Simulation summary

Sc$_{2}$ZrNi$_{3}$Al$_{3}$ (Amm2) / DFT (r2SCAN) / elastic constant (C11) 149 GPa / elastic constant (C12) 115 GPa / elastic constant (C13) 110 GPa / elastic constant (C22) 194 GPa / elastic constant (C23) 76.7 GPa / elastic constant (C33) 198 GPa
Li$_{2}$PaIrO$_{6}$ (R$\bar{3}$) / DFT (r2SCAN) / calculated band gap 0.22 eV
AgNiF$_{5}$ (C2/c) / r²SCAN+U / elastic constant (C46) -5.6 GPa
Sc$_{3}$MgNi (P2$_{1}$/m) / DFT (r2SCAN) / energy of formation -0.14 eV/atom
Fr2UBr6 (Fm-3m, no. 225) / r²SCAN+U / mean Bader charge (Fr) 0.88 e / mean Bader charge (U) 2.24 e / mean Bader charge (Br) -0.67 e
K2LuIrO6 (Fm-3m) / DFT (r2SCAN) / volume 13.5 Å³/atom
NaNpP2O7 (C2) / DFT (r2SCAN) / energy of formation -2.73 eV/atom
Sr$_{5}$Al$_{5}$Si (P$\bar{6}$m2) / DFT (r2SCAN) / reflectance (450 nm) 51 % / reflectance (550 nm) 53 % / reflectance (633 nm) 54 % / reflectance (650 nm) 54 %